Computed values

According to revM06, Ba2 Ni1 O6 Pt1 [P3m1, #156] (remark: doubtful: it includes the strain energy of another functional's geometry) has an energy of mixing from BaNiO3 and BaPtO3 in the P63mc structure of 1.304 meV/atom.